Calculated properties

When heavily titanium-doped silicon (Fd-3m, 3.12% of sites substituted, 1.5×10²¹ cm⁻³) (periodic arrangement of neutral dopant atoms, cell size and shape as in the undoped r2SCAN bulk) is calculated with r2SCAN, the mean linear lattice strain if the cell were freed is 0.495 % and the linear lattice strain per dopant density is 3.19 Å³.
When cubic SrTiO3 (Pm-3m) doped with Sn on 6.25% of the Ti sites (1.0×10²¹ cm⁻³) (periodic arrangement of neutral dopant atoms, cell size and shape as in the undoped r2SCAN bulk) is calculated with r2SCAN (remark: not checked against measurements; forms that distort the whole host were lower), the mean linear lattice strain if the cell were freed is 0.253 %, the linear lattice strain per dopant density is 2.41 Å³ and the calculated change in the band gap from the dopants' lattice strain alone is -0.017 eV.
When GaSb (F-43m) with Be on 1.56% of the Ga sites (2.7×10²⁰ cm⁻³) (periodic array of neutral dopants, at the undoped r2SCAN+rVV10 lattice) is calculated with r2SCAN, the mean linear lattice strain if the cell were freed is -0.145 % and the linear lattice strain per dopant density is -5.26 Å³.
When γ-InSe (R3m) doped with Ge on 3.12% of the In sites (5.3×10²⁰ cm⁻³) (bulk layered crystal, periodic array of neutral dopants, site beside 3 Se and 1 In (in its layer's upper half, along z), at the undoped r2SCAN+rVV10 lattice, site symmetry 3m) is calculated with r2SCAN+rVV10 (remark: not checked against measurements; another form is close in energy, and other methods may prefer it), the mean linear lattice strain if the cell were freed is -0.050 %, the lattice strain along c if the cell were freed is -0.044 %, the lattice strain perpendicular to c if the cell were freed is -0.053 %, the linear lattice strain per dopant density is -0.94 Å³ and the calculated change in the band gap from the dopants' lattice strain alone is 0.006 eV.
When InSb:C (F-43m, N_C = 2.3×10²⁰ cm⁻³, 1.56% of In sites) (neutral dopants in a periodic supercell, undoped r2SCAN+rVV10 lattice parameters) is calculated with r2SCAN (remark: not checked against measurements), the mean linear lattice strain if the cell were freed is -0.291 %, the linear lattice strain per dopant density is -12.89 Å³ and the calculated change in the band gap from the dopants' lattice strain alone is 0.053 eV.
When InSb:Mg (F-43m, N_Mg = 4.5×10²⁰ cm⁻³, 3.12% of In sites) (neutral dopants in a periodic supercell, undoped r2SCAN+rVV10 lattice parameters) is calculated with r2SCAN (remark: not checked against measurements), the mean linear lattice strain if the cell were freed is -0.071 %, the linear lattice strain per dopant density is -1.56 Å³ and the calculated change in the band gap from the dopants' lattice strain alone is 0.013 eV.
When Al_Mg-doped MgZnO2 (Pmc21) at 6.25% site fraction, 1.3×10²¹ Al/cm³ (ordered alloy supercell, periodic charge-neutral doping, pristine r2SCAN lattice constants) is calculated with r2SCAN (remark: not checked against measurements), the mean linear lattice strain if the cell were freed is 0.023 %, the lattice strain along a if the cell were freed is -0.090 %, the lattice strain along b if the cell were freed is -0.065 %, the lattice strain along c if the cell were freed is 0.223 %, the linear lattice strain per dopant density is 0.17 Å³ and the calculated change in the band gap from the dopants' lattice strain alone is -0.006 eV.
We ran r2SCAN+rVV10 on Cl-doped HfS2 (P3̅m1), 2.08% Cl_S, 6.2×10²⁰ cm⁻³ (layered bulk, ordered array of neutral dopants, undoped r2SCAN+rVV10 cell) (remark: not checked against measurements) and found that its mean linear lattice strain if the cell were freed is -0.024 %, its lattice strain along c if the cell were freed is 0.168 %, its lattice strain perpendicular to c if the cell were freed is -0.120 %, its linear lattice strain per dopant density is -0.39 Å³ and its calculated change in the band gap from the dopants' lattice strain alone is -0.001 eV.
We ran r2SCAN on cubic BN (F-43m) doped with Cd on 6.25% of the B sites (5.3×10²¹ cm⁻³) (periodic arrangement of neutral dopant atoms, cell size and shape as in the undoped r2SCAN bulk) (remark: not checked against measurements) and found that its mean linear lattice strain if the cell were freed is 2.807 %, its linear lattice strain per dopant density is 5.28 Å³ and its calculated change in the band gap from the dopants' lattice strain alone is -0.110 eV.
We ran r2SCAN on cubic SrTiO3 (Pm-3m) with Ce on 6.25% of the Ti sites (1.0×10²¹ cm⁻³) (periodic array of neutral dopants, at the undoped r2SCAN lattice) (remark: not checked against measurements; forms that distort the whole host were lower) and found that its mean linear lattice strain if the cell were freed is 0.814 %, its linear lattice strain per dopant density is 7.77 Å³ and its calculated change in the band gap from the dopants' lattice strain alone is -0.055 eV.
When AlAs:Ge (F-43m, N_Ge = 3.4×10²⁰ cm⁻³, 1.56% of Al sites) (periodic arrangement of neutral dopant atoms, cell size and shape as in the undoped r2SCAN bulk) is calculated with r2SCAN (remark: not checked against measurements), the mean linear lattice strain if the cell were freed is 0.054 %, the linear lattice strain per dopant density is 1.58 Å³ and the calculated change in the band gap from the dopants' lattice strain alone is 0.002 eV.
When InSb:Cd (F-43m, N_Cd = 4.5×10²⁰ cm⁻³, 3.12% of In sites) (neutral dopants in a periodic supercell, undoped r2SCAN+rVV10 lattice parameters) is calculated with r2SCAN (remark: not checked against measurements), the mean linear lattice strain if the cell were freed is -0.054 %, the linear lattice strain per dopant density is -1.20 Å³ and the calculated change in the band gap from the dopants' lattice strain alone is 0.010 eV.
We ran r2SCAN on Al_Zn-doped MgZnO2 (Pmc21) at 6.25% site fraction, 1.3×10²¹ Al/cm³ (ordered alloy supercell, periodic charge-neutral doping, pristine r2SCAN lattice constants) (remark: not checked against measurements) and found that its mean linear lattice strain if the cell were freed is 0.016 %, its lattice strain along a if the cell were freed is -0.015 %, its lattice strain along b if the cell were freed is -0.001 %, its lattice strain along c if the cell were freed is 0.065 %, its linear lattice strain per dopant density is 0.12 Å³ and its calculated change in the band gap from the dopants' lattice strain alone is -0.003 eV.
When cubic SrTiO3 (Pm-3m) with Cl on 4.17% of the O sites (2.1×10²¹ cm⁻³) (periodic array of neutral dopants, at the undoped r2SCAN lattice) is calculated with r2SCAN (remark: not checked against measurements; forms that distort the whole host were lower), the mean linear lattice strain if the cell were freed is 1.105 %, the linear lattice strain per dopant density is 5.27 Å³ and the calculated change in the band gap from the dopants' lattice strain alone is -0.074 eV.
When Ge-substituted R3m InGaZnO4 (Zn-site fraction 4%, dopant density 4.9×10²⁰ cm⁻³) (crystalline, separate Ga and Zn layers, periodic dopants (q = 0), cell fixed to the undoped r2SCAN lattice) is calculated with r2SCAN (remark: not checked against measurements), the mean linear lattice strain if the cell were freed is 0.143 %, the lattice strain along c if the cell were freed is 0.231 %, the lattice strain perpendicular to c if the cell were freed is 0.099 %, the linear lattice strain per dopant density is 2.92 Å³ and the calculated change in the band gap from the dopants' lattice strain alone is -0.019 eV.
We ran r2SCAN on AlN (P63mc) with Ge on 2.78% of the Al sites (1.3×10²¹ cm⁻³) (periodic array of neutral dopants, at the undoped r2SCAN lattice) (remark: not checked against measurements) and found that its mean linear lattice strain if the cell were freed is 0.275 %, its lattice strain along c if the cell were freed is 0.569 %, its lattice strain perpendicular to c if the cell were freed is 0.128 %, its linear lattice strain per dopant density is 2.06 Å³ and its calculated change in the band gap from the dopants' lattice strain alone is -0.052 eV.
When InSb (F-43m) with P on 3.12% of the Sb sites (4.5×10²⁰ cm⁻³) (periodic array of neutral dopants, at the undoped r2SCAN+rVV10 lattice) is calculated with r2SCAN (remark: not checked against measurements), the mean linear lattice strain if the cell were freed is -0.308 %, the linear lattice strain per dopant density is -6.84 Å³ and the calculated change in the band gap from the dopants' lattice strain alone is 0.056 eV.
We ran r2SCAN on antimony-doped diamond (Fd-3m, 1.56% of C sites substituted, 2.8×10²¹ cm⁻³) (periodic arrangement of neutral dopant atoms, cell size and shape as in the undoped r2SCAN bulk) and found that its mean linear lattice strain if the cell were freed is 1.713 % and its linear lattice strain per dopant density is 6.18 Å³.
We ran r2SCAN on MgZnO2 (space group 26, Pmc2₁) with an Ce concentration of 6.6×10²⁰ cm⁻³ on Zn sites (3.12% of them) (ordered alloy supercell, periodic charge-neutral doping, pristine r2SCAN lattice constants) (remark: not checked against measurements) and found that its mean linear lattice strain if the cell were freed is 0.409 %, its lattice strain along a if the cell were freed is 0.344 %, its lattice strain along b if the cell were freed is 0.588 %, its lattice strain along c if the cell were freed is 0.296 %, its linear lattice strain per dopant density is 6.19 Å³ and its calculated change in the band gap from the dopants' lattice strain alone is -0.040 eV.
We ran r2SCAN on InAlP2:Te (space group P-4m2) with Te substituting 6.25% of P, [Te_P] = 1.4×10²¹ cm⁻³ (ordered alloy supercell, periodic charge-neutral doping, pristine r2SCAN lattice constants) (remark: not checked against measurements; rough, as the carriers share unlike valleys) and found that its mean linear lattice strain if the cell were freed is 0.671 %, its lattice strain along c if the cell were freed is 1.163 %, its lattice strain perpendicular to c if the cell were freed is 0.425 %, its linear lattice strain per dopant density is 4.93 Å³ and its calculated change in the band gap from the dopants' lattice strain alone is 0.010 eV.
When InSb:Bi (F-43m, N_Bi = 2.3×10²⁰ cm⁻³, 1.56% of Sb sites) (neutral dopants in a periodic supercell, undoped r2SCAN+rVV10 lattice parameters) is calculated with r2SCAN (remark: not checked against measurements), the mean linear lattice strain if the cell were freed is 0.048 %, the linear lattice strain per dopant density is 2.14 Å³ and the calculated change in the band gap from the dopants' lattice strain alone is -0.009 eV.
When oxygen-doped GaAlAs2 (P-4m2) containing 6.8×10²⁰ cm⁻³ of substitutional O_As (3.12% of that sublattice) (ordered alloy, periodic array of neutral dopants, at the undoped r2SCAN lattice, site symmetry m) is calculated with r2SCAN (remark: not checked against measurements; another form is close in energy, and other methods may prefer it), the mean linear lattice strain if the cell were freed is -0.202 %, the lattice strain along c if the cell were freed is 0.269 %, the lattice strain perpendicular to c if the cell were freed is -0.438 %, the linear lattice strain per dopant density is -2.96 Å³ and the calculated change in the band gap from the dopants' lattice strain alone is 0.006 eV.